Calculations on a surface Ta atom (bonded to 5 N, and to F of the adsorbate; 0.5 Å below the adsorbate-free surface's top heavy atom; one of 3 alike) beside reacted hexafluorobutadiene (split into C4F2 (on N and Ta) and 4 × F (on Ta)) on distorted form of the adsorbate-free c-TaN(100) surface (coverage 0.65 per nm²) with RPBE ΔSCF on r²SCAN+rVV10 geometries (remark: its lab check passed, but had no case like this; the thin slab distorts; the surface is metastable, as it has a lower form; the slab is probably too thin, so it may be 0.4 eV off; its calibration, in a metal, may not carry over; other products may be lower) yield a core-level Ta 4f7/2 binding energy (from the Fermi level, calibrated to one measured line) of 24.07 eV.
Calculations on an O atom (bonded to 1 Ga and 3 Zn; to 1 Ga and 2 Zn without the defect; 3.23 Å from the defect) at interstitial H (charge -1; as H on metal; nearest metals Zn at 1.6 Å, Zn at 2.7 Å, Zn at 2.8 Å, Zn at 3.0 Å and Zn at 3.2 Å) in amorphous Ga-Zn mixed oxide with a molar Ga-to-Zn ratio of 1:5 with LAK on r²SCAN geometries (remark: such values missed their lab check; a learned potential made the glass; usually not the lowest form at this charge; includes a lasting rearrangement of the glass; the sign means little, as η is near 1) yield a quadrupole coupling C_Q of ¹⁷O of -3.75 MHz.
With r²SCAN+rVV10, we obtain for the reaction O-SiMe2(NMe2)* + O3 → O-SiMe2(NMeCH2-OOOH)* (oxidant's insertion; following O-H* + SiMe2(NMe2)2 → O-SiMe2(NMe2)* + HNMe2; the grafted Si is bonded to one O of the surface) on α-cristobalite SiO2(101) with 4.9 single silanols per nm² (1.63 nm² cell) (remark: not checked against measurements) a reaction energy (from the separated reactants to the product) of -2.11 eV and a reaction energy (from the separated reactants to the product, at the best site found) of -2.51 eV.
With optB88-vdW//rev-vdW-DF2, we obtain for MoO(NH) on β-Mo2N(001) with both Mo and N atoms in the terminating layer (remark: the same calculation in rev-vdW-DF2 missed its lab check) a formation energy (against Mo(s), NH3(g), H2O(g) and H2(g)) of -1.60 eV.
With r²SCAN, we obtain for an O atom (bonded to 1 In and 2 Ga; 3.12 Å from the defect) at an O vacancy (charge 0; the missing O was bonded to 1 In and 2 Ga; nearest metals In at 1.5 Å, Ga at 1.8 Å, Ga at 2.5 Å, Ga at 3.4 Å and Ga at 3.7 Å) in amorphous In-Ga oxide (In:Ga = 1:5) (remark: not checked against measurements; a learned potential made the glass; with the core hole its sign may differ) an initial-state O 1s binding-energy shift (relative to its element's mean in the defect-free film) of 0.72 eV and an initial-state O 1s binding-energy shift (relative to the same atom without the defect) of 0.37 eV.
Calculations on an In atom (bonded to 5 O; 3.39 Å from the defect) at interstitial H (charge +1; as a hydroxyl; nearest metals Zn at 2.4 Å, Zn at 2.5 Å, In at 2.5 Å, Zn at 2.5 Å and Ga at 2.6 Å) in a-InGaZnO (In:Ga:Zn = 5:1:6) with r²SCAN (remark: not checked against measurements; a learned potential made the glass; without the cell's charged background, about 0.2 eV higher per unit of positive charge; with the core hole its sign may differ) yield an initial-state In 1s binding-energy shift (relative to its element's mean in the defect-free film) of 0.28 eV and an initial-state In 1s binding-energy shift (relative to the same atom without the defect) of 0.13 eV.
With RPBE//rev-vdW-DF2, we obtain for the reaction COH* → OH* + C* on Si-terminated hexagonal MoSi2(10-11) (remark: not checked against measurements) a reaction energy (each species adsorbed separately) of -1.23 eV.
With rev-vdW-DF2//r²SCAN+rVV10, we obtain for SiHMe3 adsorbed on AlN(0001), with NH2 on three in four of the top Al atoms and NH3 on the rest (coverage 1.00 per nm², intact) (remark: not checked against measurements; the slab has an unscreened polarization field) an adsorption energy (negative if bound) of -0.31 eV.